AgSnCrSe3 [Cmcm] by PBEsol (remark: doubtful: differences from other cells or methods may come from unequal k-meshes, smearings or other settings) => spin polarization near E_F 70.48 %